Calculated properties

When thermal ALD of CuAl2 on Al/Cu-terminated θ-CuAl2(101) from Cu(acac)2, then Al(C2H5)3 (doses: 10 Pa for 2 s then 100 Pa for 10 s, with 5 s purges, acac: acetylacetonate) is calculated with a mean-field microkinetic model on rev-vdW-DF2 (worse than guessing on published processes) (remark: this model missed its lab check; growth from the precursor alone may be false; the precursor already loosens a ligand as it lands; the model has no sink for the precursor's carbon, so any that stays limits growth; saturation is unsure, as dense layers rebuild the surface; no growth of CuAl2, with solid Al2O3 favoured; that may be false, as this functional puts deposition too far uphill), the net Al loading per cycle at T = 100 °C is 0.00 atoms/nm² and the net Cu loading per cycle at T = 100 °C is 0.00 atoms/nm².
When an O atom (bonded to 3 Ga; 2.66 Å from the defect) at an O vacancy holding two H (charge +2; as one H on metal and a hydroxyl; the missing O was bonded to 2 Ga and 1 Zn; nearest metals Ga at 1.8 Å, Ga at 2.1 Å, Zn at 2.5 Å, Ga at 2.9 Å and Ga at 3.1 Å) in amorphous Ga-Zn oxide (Ga:Zn = 5:1) is calculated with DFT (r2SCAN) (remark: not checked against measurements; a learned potential made the glass; without the cell's charged background, about 0.2 eV higher per unit of positive charge; with the core hole its sign may differ), the O 1s XPS binding energy shift (initial-state approximation) referenced to the mean of all O sites in the defect-free film is 0.77 eV and the O 1s BE shift (initial state only, same atom, defective minus pristine) is 0.08 eV.
When one impact of a neutral 15 eV Ar atom on silicon (100) (clean p(2×2) buckled-dimer starting surface, added fluorine coverage 13.5 nm⁻²) (incident along the normal, aimed at a point 0.1 Å from the highest Si atom, on a line that passes 1.30 Å from F 0.8 Å above the top and 1.50 Å from F 0.6 Å above the top, slab at 0 K, depths below the host's highest atom, negative above it) is calculated with r2SCAN molecular dynamics (remark: one trajectory, not a mean), the instantaneous separation r between the projectile and its nearest neighbour at 1.3 fs is 3.25 angstrom, the instantaneous separation r between the projectile and its nearest neighbour at 8.9 fs is 2.67 angstrom, the instantaneous separation r between the projectile and its nearest neighbour at 16.6 fs is 2.17 angstrom, the instantaneous separation r between the projectile and its nearest neighbour at 26.3 fs is 1.84 angstrom, the instantaneous separation r between the projectile and its nearest neighbour at 30.1 fs is 1.72 angstrom and the instantaneous separation r between the projectile and its nearest neighbour at 52.3 fs is 2.46 angstrom.
We ran ωB97M-V//r2SCAN+rVV10 on the ligand transfer F* + SnCl4 → Cl* + SnFCl3, which hands Cl to a top Zn atom (originally bonded to 5 F) on ZnF2(110) (1.65 nm² cell) (remark: not checked against measurements; the product has a lower form) and found that its reaction energy at infinite separation of both reactants and products is 0.59 eV and its E_des(product) is 2.29 eV.
When the band of the Al-O stretch of OH bonded to Al (mixed with the bend of OH bonded to Al; motion of the slab's own bonds; the higher in wavenumber of 2 such; 2 modes per cell) on AlN(0001) slab with its topmost Al atoms present as 75% Al–OH and 25% Al–H2O (1.0 nm² cell) is calculated with rev-vdW-DF2 (remark: not checked against measurements; the slab has an unscreened polarization field), the IR intensity per cell with the field normal to the surface is 60 km/mol.
When the Vac_O-Sc_Hf associate in monoclinic hafnium oxide (#14) (charge +2, spin 1/2, on the O site with 3 Hf at a mean 2.08 Å, about C1 symmetry, nucleus: Hf with 6 O at 2.02 to 2.22 Å, 3.61 Å from the atom with the most spin) is calculated with DD-PBE0 on HSE06 geometries, the Voronoi atomic spin population ρ is -0.001 electrons.
We ran rev-vdW-DF2//r2SCAN+rVV10 on the reaction NH2* → NH2(g) (desorption of a radical) at a surface Si atom on otherwise H-covered 3C-SiC(001)-2×1 (a neighbouring Si bears H, 1.52 nm² cell) (remark: not checked against measurements) and found that its E_des is 4.19 eV.
When Ba_Sb in rhombohedral antimony telluride (#166) is calculated with DD-RSH-CAM + a hydrogenic model with r2SCAN's band mass (remark: an unsure finite-size correction; spin-orbit coupling matters here, and is left out; this method missed its lab check), the charge-state transition level (0/−) referenced to the VBM is 0.00 eV and the charge-state transition level (0/−) under the CBM is 0.28 eV.
When a Ga atom (bonded to 5 O; 3.99 Å from the defect) at an O vacancy (charge 0; the missing O was bonded to 3 Ga; nearest metals Ga at 1.6 Å, Ga at 1.8 Å, Ga at 2.1 Å, Ga at 3.1 Å and Ga at 3.3 Å) in a-Ga2O3 is calculated with LAK on r2SCAN geometries (remark: such values missed their lab check; a learned potential made the glass), the ⁷¹Ga C_Q is 29.3 MHz.
We ran HSE06//r2SCAN+rVV10 on a single adatom of Rh on a one-layer-thick MoSe2 sheet (remark: the same calculation in r2SCAN+rVV10 missed its lab check on barriers) and found that its E_a for hopping along the fast-diffusion direction is 0.662 eV.
When the gas-phase reaction Ti(C5Me5)(OMe)3 + SiH4 → Ti(C5Me5)H(OMe)2 + SiH3(OMe) is calculated with ωB97M-V//PBE0-D3(BJ) (remark: not checked against measurements), the reaction Gibbs energy, Δ_rG, at T = 500 K and p = 1 bar is 25 kJ mol⁻¹ and the reaction Gibbs energy, Δ_rG, at T = 700 K and p = 1 bar is 18 kJ mol⁻¹.
When the etch step *ReCl2 + *Cl → ReCl3(g) (the Re is an adatom, and takes Cl from the terrace) on Re(0001) with 3.8×10¹⁴ cm⁻² Cl adsorbed on the terrace (1.05 nm² cell) is calculated with r2SCAN+rVV10 (remark: the saddle covers only part of the step; the saddle may be that of another motion), the r(Re-Cl) at the TS, bond formed is 4.04 angstrom, the length of the shortest of 3 scissile Re-Cl bonds in the transition-state geometry is 2.46 angstrom, the Re–Cl separation at the saddle point (longest of 3 bonds broken in the reaction) is 3.56 angstrom and the lower bound for the TS imaginary mode (magnitude) is 64 cm-1.
When W5Si3 (I4/mcm) (W5Si3-type structure, in shear on (110) along [001], other stresses relaxed) is calculated with DFT (r2SCAN), the relative volume change at 21% shear strain is 2.4 %, the relative volume change at 24.5% shear strain is 3.1 %, the relative volume change at 25.5% shear strain is 3.4 %, the relative volume change at 26.2% shear strain is 3.5 %, the relative volume change at 27.1% shear strain is 3.8 % and the relative volume change at 28% shear strain is 4.9 %.
When an In atom (bonded to 5 O; 3.65 Å from the defect) at an O vacancy with one H 2.6 Å away (charge -1; as H on metal; the missing O was bonded to 3 In; the metals nearest to the vacant site are In at 1.9 Å, In at 2.2 Å, In at 2.3 Å, In at 2.9 Å and Zn at 3.2 Å) in amorphous In-Ga-Zn oxide (In:Ga:Zn = 10:1:1) is calculated with DFT (r2SCAN) (remark: not checked against measurements; a learned potential made the glass; it may ionize in a larger cell; metals trap two of the electrons, and in HSE06 such forms are almost never as stable as charge +1; without the cell's charged background, about 0.2 eV higher per unit of positive charge; with the core hole its sign may differ), the In 1s XPS binding energy shift (initial-state approximation) referenced to the mean of all In sites in the defect-free film is 0.17 eV and the In 1s BE shift (initial state only, same atom, defective minus pristine) is -0.14 eV.
We ran rev-vdW-DF2//r2SCAN+rVV10 on the reaction Ga* + 3 F* + C2H6(g) → GaF2(C2H5)(g) + HF(g) at the added Ga atom (originally bonded to 6 F) on GaF3(01-12) carrying one additional GaF3 formula unit (2.01 nm² cell) (remark: r2SCAN+rVV10 missed its lab check on which materials etch) and found that its overall ΔE per removed atom is 2.65 eV.
We ran DFT (PBEsol) on an anatase TiO2/SiO2 (100) superlattice (2 and 1 cation planes in turn, stress-free, space group P1) (remark: not checked against measurements) and found that its ω_min of the optical phonons at Γ (36-atom cell, nonanalytic term excluded) is 97 cm-1 and its maximum zone-center optical frequency ω_max for the 36-atom cell excluding LO-TO splitting is 1156 cm-1.
When a free-standing (-111) film of 6 cation layers cut from monoclinic (P21/c) HfO2 (with 2 H2O taken up on each face, doped with 1 Al for Hf and 1 interstitial H per 44 Å² cell, dopants in the second cation layer) is calculated with r2SCAN+rVV10 (remark: this method missed its lab check), the segregation energy E_seg relative to the slab centre (negative = favourable) is -0.125 eV per Al.
We ran rev-vdW-DF2//r2SCAN+rVV10 on the ligand transfer O* + SiF4 → O-SiF3* + F*, which hands F to a top Ti atom (originally bonded to 5 O) on (110)-oriented rutile TiO2 with a bare surface (1.15 nm² cell) (remark: not checked against measurements; sensitive to the slab's thickness) and found that its adsorption energy of the unreacted molecule (negative = exothermic) is -0.48 eV and its reaction energy ΔE_r from the isolated reactants to the product is -1.32 eV.
We ran ωB97M-V/SMD//B3LYP-D4 on the cleavage of the Si-N bond in Si(NH2)3-NH2 (a Si3N4 model cluster) by aqueous F⁻ (2 further explicit waters, etchant at 1 mol/L, associative path) (remark: this method missed its lab check; the change with temperature is unreliable; ωB97M-V's Si-N barriers are far below those from measured etch rates) and found that its largest free energy barrier at 80 °C measured from the reactants or any preceding minimum is 75.6 kJ mol⁻¹ and its log10 of the per-bond transition state theory rate in s⁻¹ at 80 °C in 1 M etchant is 1.7.
We ran r2SCAN+rVV10 on rescaled r2SCAN geometries on I trapped at a vacancy of N in TiAlN2 (I41/amd) (remark: not checked against measurements; the small cell strains the interstitial, raising its energy; the small cell strains the trapped impurity, raising its energy) and found that its base-10 logarithm of the number of vacancies per host atom needed to bind half of the iodine atoms at 100 °C is -80.3, its base-10 logarithm of the number of vacancies per host atom needed to bind half of the iodine atoms at 400 °C is -44.3 and its base-10 logarithm of the number of vacancies per host atom needed to bind half of the iodine atoms at 800 °C is -27.7.
We ran rev-vdW-DF2 on the band of the umbrella of CH3 bonded to Si (one mode per cell) at the reacting site after the step SiMe3(NMe2) → SiMe3* + NMe2* on bare W(110) (1.1 nm² cell) (remark: such values missed their lab check in r2SCAN+rVV10; the product may have lower forms) and found that its harmonic vibrational frequency is 1198 cm-1.
We ran HSE06 on r2SCAN+rVV10 geometries on layered hexagonal (held flat) AlN with Dy on 25% of the cation sites (stress-free, one quasi-random Al36Dy12N48 cell) (remark: not checked against measurements; 4f levels left out) and found that its valence band offset relative to the wurtzite phase (anion-aligned) is 1.10 eV and its E_CBM − E_CBM(wurtzite), aligned at the anions is -0.41 eV.
We ran r2SCAN+rVV10 on the band of the rock of CH3 bonded to Si (the highest in wavenumber of 3 such; 3 modes per cell) at the reacting site after the step O-H* + SiMe3(NMe2) → O-SiMe3* + HNMe2 on hydroxyl-covered α-Al2O3(1-102) with terminal OH at 4.1/nm² and bridge-bonded OH at 4.1/nm² (1.2 nm² cell) (remark: such values missed their lab check in r2SCAN+rVV10; the product may have lower forms) and found that its intensity-weighted band center in the harmonic approximation is 853 cm-1 and its ν̃_harm with H replaced by ²H is 732 cm-1.
We ran rev-vdW-DF2 on ligand loss from adsorbed Mo(N(CH3)2)4 to adsorbed Mo(N(CH3)2)3 plus adsorbed N(CH3)2 on the (110) face of molybdenum precovered with 14.3 Al per nm² (1.75 nm² cell) (remark: this method missed its lab check on clean surfaces' barriers; the path may rise further; only an estimate, as no saddle converged) and found that its E_a from the adsorbed reactant is 0.56 eV and its transition-state energy relative to the gas-phase reactant is -0.46 eV.
We ran r2SCAN ΔSCF on HSE06 geometries on an O atom (bonded to 2 Al at 1.76 to 1.84 Å and 1 Zn at 2.03 Å; 0.3 Å into the amorphous Al2O3 from the interface) in a stack of amorphous Al2O3 on amorphous InGaZnO4 (remark: atoms' shifts narrowly missed their lab check; one small model of the interface) and found that its O 1s CLS vs. mean BE inside a-Al2O3 is -0.32 eV.
When a free-standing 0.76 nm thick (111) film of CoSi (P213) (12 atomic layers, unlike faces with the top one Co-terminated and cut 0.71 Å above the next Si layer, with 3 Cl atoms/nm² adsorbed in an ordered layer on the top face, 300 K, current along [10-1], by projection on atomic spheres) is calculated with DFT (r2SCAN) (remark: magnetic here, unlike the bulk, perhaps spuriously; functionals differ widely on its moments), the G_ads/G_total (ballistic, adsorbed Cl) is 0.7 %, the proportion of the total ballistic conductance G_bal in atomic plane 1 from the top (a plane of cobalt) is 7.0 %, the proportion of the total ballistic conductance G_bal in atomic plane 2 from the top (a plane of silicon) is 4.6 %, the proportion of the total ballistic conductance G_bal in atomic plane 3 from the top (a plane of cobalt) is 18.9 %, the proportion of the total ballistic conductance G_bal in atomic plane 4 from the top (a plane of silicon) is 1.5 % and the proportion of the total ballistic conductance G_bal in atomic plane 5 from the top (a plane of cobalt) is 6.1 %.
We ran hybrid DFT (HSE06) on N on O's site near the interface of amorphous HfO2 on amorphous SiO2 (0.7 Å into the amorphous HfO2 from interface 1, at a site bonded to 1 Hf + 1 Si) (remark: one site in one model; a metastable level; this method missed its lab check) and found that its ε(+1/0) − E_VBM, a-HfO2 is 1.68 eV, its trap depth below the conduction band of amorphous HfO2, +1/0 transition is 3.87 eV, its ε(+1/0) − E_VBM, a-SiO2 is 2.51 eV, its trap depth below the conduction band of amorphous SiO2, +1/0 transition is 4.97 eV, its ε(0/-1) − E_VBM, a-HfO2 is 1.58 eV and its trap depth below the conduction band of amorphous HfO2, 0/-1 transition is 3.97 eV.
When an O atom (bonded to 3 Al at 1.74 to 1.91 Å; 3.6 Å from the defect's centre; 1.5 Å into the amorphous Al2O3 from the interface) at an O vacancy with added 2 F (charge 0; 0.2 Å into the amorphous Al2O3 from the interface) in a stack of all-amorphous Al2O3-on-SiO2 stack is calculated with HSE06 ΔSCF (remark: atoms' shifts narrowly missed their lab check; one small model of the interface), the ΔE_B(O 1s) relative to the same atom in the defect-free system is -0.40 eV.
We ran r2SCAN ΔSCF on r2SCAN+rVV10 geometries on an N atom (in C4H13N2Si; bonded to 2 C and Si) of the adsorbed product of the step SiH(NMe2)3 → SiH(NMe2)2* + NMe2* on bare wurtzite ZnO(10-10) surface (coverage 0.75 per nm²) (remark: its lab check passed, but had no case like this; the product may have lower forms) and found that its N 1s BE (vs. E_vac of the adsorbate-free surface, one-point calibration to experiment) is 404.54 eV.
We ran PBE0-D3(BJ)//ωB97X-D3(BJ) on the gas-phase dissociative ionization e⁻ + Bi(NMe2) → Bi + NMe2⁺ (rearranged) + 2 e⁻ (remark: not checked against measurements; a ground state's spin is unsure) and found that its thermochemical threshold at 0 K is 7.43 eV.
When the solution-phase reaction H3PO4 + Ga(NH2)2(NH3)(NHGa(NH2)2(NH3)) → P(O)(OH)2(OGa(NH2)2(NH3)) + Ga(NH2)3(NH3) (solvent: water) (undissociated molecules at 1 mol/L in pure water, no explicit solvent) is calculated with r2SCAN-D4/SMD//B3LYP-D4 (remark: checked against only a few measurements), the free energy of reaction ΔG_r (T = 25 °C) is -130.7 kJ mol⁻¹.
When F/H-terminated GaN(10-10) (F on every top Ga, H on every top N) with 8.1 HF nm⁻² adsorbed (0.99 nm² cell) is calculated with r2SCAN+rVV10 (remark: a rebuilt layer, which a real surface needn't reach), the mean net atomic charge (Bader) before modification, surface N that gains 1 added H neighbours is -1.61 e, the average Bader charge on surface N atoms with 1 added H, after surface modification is -1.46 e, the ⟨d(N–Ga)⟩ of the intact back bonds before modification for surface N bonded to 1 of the added H atoms is 1.936 angstrom and the mean d(N–Ga) of intact back bonds, post-modification, surface N with 1 added H is 1.951 angstrom.